Computed values

| compound | system | functional | remark | result |
|---|---|---|---|---|
| clean Ge(100)-p(2×2) surface with asymmetric dimers | surface Ge atom (bonded to 3 Ge, and to Al of the adsorbate; 0.2 Å below the adsorbate-free surface's top heavy atom; one of 2 alike) beside reacted AlMe2Cl (split into CH3AlCl (on Ge) and CH3 (on Ge)), surface concentration Γ = 0.78 nm⁻² | r2SCAN ΔSCF on r2SCAN+rVV10 geometries | its lab check passed, but had no case like this; a 3p hole stands in for the 3d one; other products may be lower | core-level Ge 3d5/2 binding energy (from the vacuum level of the adsorbate-free surface, calibrated to one measured line) 33.24 eV; core-level Ge 3d5/2 binding-energy shift (relative to the substrate's own line) -0.56 eV; initial-state part of the Ge 3d5/2 shift (relative to the substrate's own line) -0.59 eV; final-state (screening) part of the Ge 3d5/2 shift (relative to the substrate's own line) 0.03 eV |
| H-terminated Si(100)-(2×1) (one H per dimer atom) | Ge atom (in Cl3Ge; bonded to 3 Cl, and to Si of the surface) of reacted GeCl4 (split into Cl3Ge (on Si) and Cl (on Si)), surface concentration Γ = 0.85 nm⁻² | HSE06 ΔSCF on r2SCAN+rVV10 geometries | its lab check passed, but had no case like this; a 3p hole stands in for the 3d one; other products may be lower | core-level Ge 3d5/2 binding energy (from the vacuum level of the adsorbate-free surface, calibrated to one measured line) 36.13 eV |
| bare C54-TiSi2(001) | Ge atom (in GeH3; bonded to 3 H, and to Si and Ti of the surface) of reacted GeH4 (split into GeH3 (on Si and Ti) and H (on Si and Ti)), coverage 0.64 per nm² | PBEsol ΔSCF on r2SCAN+rVV10 geometries | its lab check passed, but had no case like this; the thin slab distorts; the surface is metastable, as it has a lower form; a 3p hole stands in for the 3d one; other products may be lower | core-level Ge 3d5/2 binding energy (from the Fermi level, calibrated to one measured line) 29.78 eV |
| clean p(2×2)-reconstructed Si0.5Ge0.5(100) surface with asymmetric dimers | surface Ge atom (bonded to 3 Si; level with the surface's top heavy atom) | r2SCAN ΔSCF on r2SCAN+rVV10 geometries | one random arrangement of the alloy; a 3p hole stands in for the 3d one | core-level Ge 3d5/2 binding energy (from the vacuum level, calibrated to one measured line) 33.32 eV; core-level Ge 3d5/2 binding-energy shift (relative to the substrate's own line) -0.60 eV; initial-state part of the Ge 3d5/2 shift (relative to the substrate's own line) -0.61 eV; final-state (screening) part of the Ge 3d5/2 shift (relative to the substrate's own line) 0.01 eV |
| GeO2(110) (rutile, clean surface) | surface Ge atom (bonded to 5 O; 1.5 Å below the surface's top heavy atom; one of 6 alike) | r2SCAN ΔSCF on r2SCAN+rVV10 geometries | its lab check passed, but had no case like this; a 3p hole stands in for the 3d one; less sure, as electrons probably drifted into a level that the hole pulls down | core-level Ge 3d5/2 binding energy (from the vacuum level, calibrated to one measured line) 39.19 eV; core-level Ge 3d5/2 binding-energy shift (relative to the substrate's own line) 0.66 eV; final-state (screening) part of the Ge 3d5/2 shift (relative to the substrate's own line) 0.18 eV |
| bare Cu(111) | Ge atom (bonded to 4 F, and to Cu of the surface) of intact adsorbed GeF4, coverage 1.14 per nm² | PBEsol ΔSCF on r2SCAN+rVV10 geometries | its lab check passed, but had no case like this; a 3p hole stands in for the 3d one; at best metastable, as a reacted form is lower | core-level Ge 3d5/2 binding energy (from the Fermi level, calibrated to one measured line) 29.98 eV |